Calculated properties

- CeIr3 in R-3m: r2SCAN d_NN(Ir–Ir) 2.64 Å, d_NN(Ce–Ir) 3.03 Å
- BaIn2Al in Cmcm: r2SCAN d_NN(In–Al) 2.89 Å, d_NN(Ba–In) 3.53 Å
- SrSnBr4 in P2/m: HSE06 calculated energy band gap 3.33 eV
- Nd2WO6 in C2/c: HSE06 (remark: 4f levels left out) calculated smallest valence-to-conduction band separation at the same k-point 4.27 eV, calculated E_g^SOC 4.10 eV, calculated lowest direct bandgap including spin-orbit interaction 4.21 eV